Computed values

According to r2SCAN, Sn substituting for Ge in SrAuCuGe2 in I-4m2 (1 in 10) has a D(E) averaged from about 0.4 eV below to about 0.4 eV above E_F of 0.316 states/eV per atom.
At the r²SCAN+rVV10 level, neutral Te on the Sn site in SnSbTe3 in P-1 (periodic cell with 30 atoms) shows a D(E) averaged from about 0.4 eV below to about 0.4 eV above E_F of 0.362 states/eV per atom.
According to PBEsol, a neutral H interstitial defect in CuAu11Sr in P-1 (periodic cell with 26 atoms) has a D(E) averaged from about 0.4 eV below to about 0.4 eV above E_F of 0.268 states/eV per atom.
According to r2SCAN, neutral Ni on the Mn site in Ni5Mn2Si in Pbam (periodic cell with 32 atoms) has a D(E) averaged from about 0.4 eV below to about 0.4 eV above E_F of 0.531 states/eV per atom, a spin polarization around the Fermi energy of -19.71 %, a total magnetization of the cell of 36.32 μ_B and a largest on-site spin moment of 3.689 μ_B.
At the SG4 level, a La atom occupying a Sr lattice site in Sn3AlZn4Sr2 in P-4m2 (substituted fraction x = 1/8) (remark: doubtful) shows a D(E) averaged from about 0.4 eV below to about 0.4 eV above E_F of 0.248 states/eV per atom.
At the PBEsol level, Pd4Ga3Sn in R3 shows a D(E) averaged from about 0.4 eV below to about 0.4 eV above E_F of 0.212 states/eV per atom.
At the PBEsol level, a neutral Ba vacancy in ordered Ba0.5Sr0.5 in P6_3/mmc (periodic cell with 36 atoms) shows a D(E) averaged from about 0.4 eV below to about 0.4 eV above E_F of 1.528 states/eV per atom.
At the PBEsol level, a C atom occupying a N lattice site (site 5 of 7) in TiZr3Hf3N7 in I4mm (with 7.14% carbon) shows a D(E) averaged from about 0.4 eV below to about 0.4 eV above E_F of 0.327 states/eV per atom.
At the r²SCAN+rVV10 level, rutile-type IrO2 shows a D(E) averaged from about 0.4 eV below to about 0.4 eV above E_F of 0.458 states/eV per atom.
At the r2SCAN level, AlIn2Sb3 in Imm2 shows a D(E) averaged from about 0.4 eV below to about 0.4 eV above E_F of 0.303 states/eV per atom.
According to MS-PBEl, a Co atom occupying a Pt lattice site in Zn4AuPtLa2 in Amm2 (substituted fraction x = 1/4) has a D(E) averaged from about 0.4 eV below to about 0.4 eV above E_F of 0.538 states/eV per atom.
According to r2SCAN, BaCaNi2Si2 in P4mm has a D(E) averaged from about 0.4 eV below to about 0.4 eV above E_F of 0.667 states/eV per atom.
At the HSE06 level, a Pb atom occupying a Sn lattice site in BiSn4La3 in I4/mcm (substituted fraction x = 1/16) shows a D(E) averaged from about 0.4 eV below to about 0.4 eV above E_F of 0.461 states/eV per atom.
At the MS-B86bl level, neutral Si on the Cu site (site 3 of 5) in Cu5Si in Cm (periodic cell with 36 atoms) shows a D(E) averaged from about 0.4 eV below to about 0.4 eV above E_F of 0.288 states/eV per atom.
At the r²SCAN+SOC level, Cu4La2Ge3As in P4mm shows a D(E) averaged from about 0.4 eV below to about 0.4 eV above E_F of 0.212 states/eV per atom.
At the r2SCAN level, HfTi5Zr2O2 in I4/mmm shows a D(E) averaged from about 0.4 eV below to about 0.4 eV above E_F of 0.811 states/eV per atom and an energy of mixing ΔE_mix (reference states: Hf3ZrO and Ti3ZrO, both in space group Pm-3m) of 11.28 meV/atom.